Calculated properties

[Sc(C10H12N2O8)(H2O)]− in water, distorted pentagonal bipyramidal, singlet, ligand bound by 2 amine N and 4 carboxyl O; ligand, in any protonation state: ethylenediaminetetraacetate by ωB97M-V/SMD//B3LYP-D4 with no outer waters → minimum WBI of the Sc–O bonds to the ligand's carboxyl donor atoms 0.42, highest Sc–O(carboxyl) Wiberg bond order 0.45, lowest Wiberg bond order from Sc to the ligand's amine N 0.26, highest Wiberg bond order from Sc to the ligand's amine N 0.27, Wiberg bond order between Sc and coordinated water 0.34